{"formula": "Ni4PdIn intermetallic", "sg": "F-43m", "xc": "DFT-r2SCAN", "electrons per atom (filled shells, Ni 3d)": 8.9, "band centre from the Fermi level (filled shells, Ni 3d) [eV]": -1.82, "electrons per atom (filled shells, Pd 4d)": 9.4, "band centre from the Fermi level (filled shells, Pd 4d) [eV]": -3.00, "electrons per atom (filled shells, In 5s)": 1.2, "band centre from the Fermi level (filled shells, In 5s) [eV]": -7.08}
{"formula": "Hf3IrCu2Al3 intermetallic", "sg": "P-62m", "xc": "DFT-r2SCAN", "electrons per atom (filled shells, Al 3p)": 2.5, "band centre from the Fermi level (filled shells, Al 3p) [eV]": -3.18}
{"formula": "Ti4TaCo", "sg": "Cmmm", "xc": "DFT-r2SCAN", "electrons per atom (filled shells, Ti 3d)": 3.0, "band centre from the Fermi level (filled shells, Ti 3d) [eV]": -1.42, "electrons per atom (filled shells, Ta 5d)": 4.1, "band centre from the Fermi level (filled shells, Ta 5d) [eV]": -2.00, "electrons per atom (filled shells, Co 3d)": 7.8, "band centre from the Fermi level (filled shells, Co 3d) [eV]": -2.62}
{"formula": "hafnium nickel arsenide (Hf3Ni3As4)", "sg": "I-43d", "xc": "DFT-r2SCAN", "electrons per atom (filled shells, As 4p)": 3.8, "band centre from the valence band top (filled shells, As 4p) [eV]": -3.68}
{"formula": "Cs4La3AcTe8", "sg": "R-3m", "xc": "r2SCAN+rVV10", "electrons per atom (filled shells, Ac 5f)": 0.4, "band centre from the valence band top (filled shells, Ac 5f) [eV]": -1.93, "electrons per atom (filled shells, Te 5s)": 1.7, "band centre from the valence band top (filled shells, Te 5s) [eV]": -9.62, "electrons per atom (filled shells, Te 5p)": 4.8, "band centre from the valence band top (filled shells, Te 5p) [eV]": -1.10}
{"formula": "lanthanum palladium copper silicide (La2Pd3CuSi4)", "sg": "P-4m2", "xc": "DFT-r2SCAN", "electrons per atom (filled shells, La 5d)": 2.3, "band centre from the Fermi level (filled shells, La 5d) [eV]": -2.61, "electrons per atom (filled shells, La 4f)": 0.2, "band centre from the Fermi level (filled shells, La 4f) [eV]": -2.01, "electrons per atom (filled shells, Pd 4d)": 9.2, "band centre from the Fermi level (filled shells, Pd 4d) [eV]": -4.07}
{"formula": "strontium cerium iodide (Sr2CeI6)", "sg": "C2/m", "xc": "r2SCAN+rVV10", "electrons per atom (filled shells, Ce 5d)": 1.6, "electrons per atom (filled shells, Ce 4f)": 1.6, "band centre from the Fermi level (filled shells, Ce 4f) [eV]": -0.10, "electrons per atom (filled shells, I 5p)": 5.5, "band centre from the Fermi level (filled shells, I 5p) [eV]": -4.84}
{"formula": "Pb3GeBr6Cl2", "sg": "C2/m", "xc": "r2SCAN+rVV10", "electrons per atom (filled shells, Pb 6s)": 2.0, "band centre from the valence band top (filled shells, Pb 6s) [eV]": -6.74, "electrons per atom (filled shells, Pb 6p)": 1.3, "electrons per atom (filled shells, Ge 4s)": 2.0, "band centre from the valence band top (filled shells, Ge 4s) [eV]": -6.09, "electrons per atom (filled shells, Ge 4p)": 1.6}
{"formula": "manganese iron vanadium oxide (Mn3Fe4V6O24)", "sg": "P-1", "xc": "r2SCAN+U", "electrons per atom (filled shells, O 2p)": 4.9, "band centre from the valence band top (filled shells, O 2p) [eV]": -3.61}
{"formula": "C14H13BrN2OS", "sg": "P-1", "xc": "r2SCAN+rVV10", "electrons per atom (filled shells, N 2p)": 3.6, "band centre from the valence band top (filled shells, N 2p) [eV]": -6.03, "electrons per atom (filled shells, S 3p)": 4.4, "band centre from the valence band top (filled shells, S 3p) [eV]": -1.29, "electrons per atom (filled shells, Br 4p)": 5.0, "band centre from the valence band top (filled shells, Br 4p) [eV]": -2.38}
{"formula": "TiO(SO4)·H2O", "sg": "P212121", "xc": "DFT-r2SCAN", "electrons per atom (filled shells, O 2p)": 4.9, "band centre from the valence band top (filled shells, O 2p) [eV]": -2.99}
{"formula": "nickel palladium germanide (NiPd3Ge4)", "sg": "Pm", "xc": "DFT-r2SCAN", "electrons per atom (filled shells, Ge 4p)": 2.7, "band centre from the Fermi level (filled shells, Ge 4p) [eV]": -3.98}
{"formula": "RhPd4Pt3 intermetallic", "sg": "Pmm2", "xc": "DFT-r2SCAN", "electrons per atom (filled shells, Rh 4d)": 8.1, "band centre from the Fermi level (filled shells, Rh 4d) [eV]": -2.71, "electrons per atom (filled shells, Pd 4d)": 9.2, "band centre from the Fermi level (filled shells, Pd 4d) [eV]": -2.84, "electrons per atom (filled shells, Pt 5d)": 8.9, "band centre from the Fermi level (filled shells, Pt 5d) [eV]": -3.19}
{"formula": "PdPt6Cu intermetallic", "sg": "Fm-3m", "xc": "DFT-r2SCAN", "electrons per atom (filled shells, Pd 4d)": 9.2, "band centre from the Fermi level (filled shells, Pd 4d) [eV]": -3.03, "electrons per atom (filled shells, Pt 5d)": 9.0, "band centre from the Fermi level (filled shells, Pt 5d) [eV]": -3.37, "electrons per atom (filled shells, Cu 3d)": 9.8, "band centre from the Fermi level (filled shells, Cu 3d) [eV]": -1.97}
{"formula": "calcium chromium iron phosphide (CaCrFeP2)", "sg": "I-4m2", "xc": "DFT-r2SCAN", "electrons per atom (filled shells, Cr 3d)": 5.2, "band centre from the Fermi level (filled shells, Cr 3d) [eV]": -2.53, "electrons per atom (filled shells, Fe 3d)": 6.9, "band centre from the Fermi level (filled shells, Fe 3d) [eV]": -2.61, "electrons per atom (filled shells, P 3p)": 4.1, "band centre from the Fermi level (filled shells, P 3p) [eV]": -4.28}
{"formula": "Y2Ni4AuAs3", "sg": "P-4m2", "xc": "DFT-r2SCAN", "electrons per atom (filled shells, Y 4d)": 2.2, "band centre from the Fermi level (filled shells, Y 4d) [eV]": -2.93, "electrons per atom (filled shells, Ni 3d)": 8.9, "band centre from the Fermi level (filled shells, Ni 3d) [eV]": -1.95, "electrons per atom (filled shells, Au 5d)": 9.6, "band centre from the Fermi level (filled shells, Au 5d) [eV]": -5.29}
{"formula": "Sr5Ga2Sb", "sg": "I4/mcm", "xc": "DFT-r2SCAN", "electrons per atom (filled shells, Ga 4s)": 1.5, "band centre from the Fermi level (filled shells, Ga 4s) [eV]": -5.73, "electrons per atom (filled shells, Ga 4p)": 3.2, "band centre from the Fermi level (filled shells, Ga 4p) [eV]": -1.10, "electrons per atom (filled shells, Sb 5s)": 1.8, "band centre from the Fermi level (filled shells, Sb 5s) [eV]": -9.11}
{"formula": "Cs2PdPoO6", "sg": "P-3m1", "xc": "DFT-r2SCAN", "electrons per atom (filled shells, O 2p)": 4.9, "band centre from the valence band top (filled shells, O 2p) [eV]": -1.87}
{"formula": "Ca3La2Pt4 intermetallic", "sg": "P21/c", "xc": "DFT-r2SCAN", "electrons per atom (filled shells, La 5d)": 2.1, "band centre from the Fermi level (filled shells, La 5d) [eV]": -2.64, "electrons per atom (filled shells, La 4f)": 0.2, "band centre from the Fermi level (filled shells, La 4f) [eV]": -2.46, "electrons per atom (filled shells, Pt 5d)": 9.3, "band centre from the Fermi level (filled shells, Pt 5d) [eV]": -3.20}
{"formula": "Sr2Mg5In5 intermetallic", "sg": "Pmmm", "xc": "DFT-r2SCAN", "electrons per atom (filled shells, In 5s)": 1.5, "band centre from the Fermi level (filled shells, In 5s) [eV]": -5.45, "electrons per atom (filled shells, In 5p)": 2.9, "band centre from the Fermi level (filled shells, In 5p) [eV]": -2.52}
{"formula": "LaPdZn3 intermetallic", "sg": "P63/mmc", "xc": "DFT-r2SCAN", "electrons per atom (filled shells, La 5d)": 3.0, "band centre from the Fermi level (filled shells, La 5d) [eV]": -2.01, "electrons per atom (filled shells, La 4f)": 0.1, "band centre from the Fermi level (filled shells, La 4f) [eV]": -1.68, "electrons per atom (filled shells, Pd 4d)": 9.5, "band centre from the Fermi level (filled shells, Pd 4d) [eV]": -3.32}
{"formula": "silver copper fluoride (Ag2CuF5)", "sg": "Pbam", "xc": "r2SCAN+U", "electrons per atom (filled shells, Ag 4d)": 9.6, "band centre from the Fermi level (filled shells, Ag 4d) [eV]": -1.55, "electrons per atom (filled shells, Cu 3d)": 9.1, "band centre from the Fermi level (filled shells, Cu 3d) [eV]": -3.47, "electrons per atom (filled shells, F 2p)": 5.7, "band centre from the Fermi level (filled shells, F 2p) [eV]": -3.59}
{"formula": "potassium zinc arsenide (K2Zn5As4)", "sg": "Cmcm", "xc": "DFT-r2SCAN", "electrons per atom (filled shells, K 3p)": 6.0, "band centre from the valence band top (filled shells, K 3p) [eV]": -14.76, "electrons per atom (filled shells, Zn 3d)": 10, "band centre from the valence band top (filled shells, Zn 3d) [eV]": -7.32, "electrons per atom (filled shells, As 4s)": 1.8, "band centre from the valence band top (filled shells, As 4s) [eV]": -10.82}
{"formula": "sodium bismuth chromium oxide (NaBiCr2O8)", "sg": "I-4m2", "xc": "DFT-r2SCAN", "electrons per atom (filled shells, O 2p)": 4.7, "band centre from the valence band top (filled shells, O 2p) [eV]": -1.96}